First-principles data

r2SCAN run on GeSnS2Se2, nanosheet, +2.4% uniaxial strain along a shortest lattice vector finished: VBM depth below vacuum = 6.44 eV
r2SCAN run on MnCl2, nanosheet (remark: not the ground state) finished: VBM depth below vacuum = 6.88 eV
r2SCAN run on GeNBr, nanosheet finished: VBM depth below vacuum = 6.75 eV
HSE06@PBE run on BiSbGa2Te6, nanosheet, +6% biaxial strain in its plane (remark: doubtful) finished: VBM depth below vacuum = 5.56 eV